Compound, Space group, System, Functional, Remark, Surface energy [J/m^2]
PtPdGeSi, Pmc21, "(0 1 0) surface, slab thickness = 12.2 Å", MS2, doubtful: it includes the strain energy of another functional's geometry, 1.82
MgPb, R-3m, "(11-20) surface, slab thickness = 5.3 Å", PET-OMat-S (machine-learned potential), -, 0.37
tantalum hemicarbide, Pbcn, "(0 0 1) surface, slab thickness = 10.7 Å", PBEsol, -, 3.89
NaCoF4, Cmmm, "(0 1 0) surface, slab thickness = 10.7 Å", PBEsol, doubtful, 0.17
MnCoB4, Pmm2, "(110) surface, 4.7 Å film", PBEsol, doubtful, 2.72
beta-AgMgSb, -, "(1 0 0) surface, slab thickness = 8.9 Å", MACE-MPA-0 (machine-learned potential), -, 0.43
Na2LiGaAs2, Cmce, "(1 1 0) surface, slab thickness = 9.2 Å", MACE-MPA-0 (machine-learned potential), -, 0.51
TiGeSi, Fdd2, "(0 1 0) surface, slab thickness = 8.6 Å", PBEsol, -, 1.97
rutile tin dioxide, P42/mnm, "(1 0 0) surface, slab thickness = 4.8 Å", PW91, doubtful: it includes the strain energy of another functional's geometry, 1.07
hexagonal gadolinium oxide, -, "(0001) surface, slab thickness = 11.7 Å", PBEsol, -, 0.87
NiAs-type magnesium telluride, -, "(10-10) surface, slab thickness = 18.1 Å", PBE+D4, -, 0.65
NiCu6, C2/m, "(001) surface, 7.6 Å film", SevenNet-l3i5 (machine-learned potential), -, 1.58
CuPt-ordered AlGaAs2, R3m, "(11-20) surface, 4.0 Å film", PBE, doubtful: it includes the strain energy of another functional's geometry, 0.51
CoFe, Pm-3m, "(1 1 0) surface, slab thickness = 15.4 Å", PET-OMat-S (machine-learned potential), -, 2.31
m-lanthanum niobate, -, "(0 1 0) surface, slab thickness = 17.1 Å", PET-MAD-S 1.6+D3(BJ) (machine-learned potential), -, 1.18
Ga3P2As, I-4m2, "(1 0 0) surface, slab thickness = 3.9 Å", PBEsol, -, 0.65
half-Heusler ZrCoSb, -, "(1 1 0) surface, slab thickness = 8.6 Å", PBE, -, 1.69
B2 CoAl, Pm-3m, "(110) surface, 7.9 Å film", MEAM (force field), -, 1.79
ordered Cs0.5Rb0.5Cl, P-3m1, "(10-10) surface, slab thickness = 4.0 Å", PBE, doubtful: it includes the strain energy of another functional's geometry, 0.16
MgAg2, C2/m, "(1 1 0) surface, slab thickness = 5.9 Å", PBE, -, 0.83
chromium tetraboride, Immm, "(1 1 0) surface, slab thickness = 9.7 Å", SevenNet-l3i5 (machine-learned potential), -, 2.21
MgAlB4, Immm, "(1 0 0) surface, slab thickness = 9.1 Å", PET-OMat-S (machine-learned potential), -, 2.39
Mo3InTe3, P63/m, "(0001) surface, 9.2 Å film", PET-OMAD-S (machine-learned potential), -, 0.87
FeNiB2, Pmn21, "(1 0 0) surface, slab thickness = 4.6 Å", PET-OMat-S (machine-learned potential), -, 2.79
RbSn3, P63/mmc, "(0001) surface, 10.7 Å film", PBEsol, -, 0.28
W2MoSi6, C2/m, "(1 0 0) surface, slab thickness = 3.9 Å", WC, doubtful: it includes the strain energy of another functional's geometry, 2.44
YAl2N3, P-3m1, "(10-10) surface, slab thickness = 5.4 Å", r²SCAN, doubtful: it includes the strain energy of another functional's geometry, 2.85
BiSbSe3, Pnma, "(1 0 0) surface, slab thickness = 5.8 Å", PW91, doubtful: it includes the strain energy of another functional's geometry, 0.04
HgIn2, I4/mmm, "(1 0 0) surface, slab thickness = 6.8 Å", PBE, doubtful: it includes the strain energy of another functional's geometry, 0.54
trigonal tellurium, -, "(10-11) surface, slab thickness = 15.8 Å", PBE, "doubtful: the cells may differ in a second way, such as a distortion that only some of them made, so their differences needn't come from the stated change", 0.24
Hf3SiO8, Cmmm, "(1 0 0) surface, slab thickness = 9.9 Å", BLYP, -, 1.07
ordered W0.25Mo0.75, P4/mmm, "(1 1 0) surface, slab thickness = 4.5 Å", PET-OMAD-S (machine-learned potential), -, 3.00